Calculated properties

- gas-phase reaction ZrCp(NMe2)3 → Zr(NMe2)3 + Cp: r²SCAN-D4//PBE0-D3(BJ) (remark: not checked against measurements) bond dissociation enthalpy, ΔH_298 379.6 kJ mol⁻¹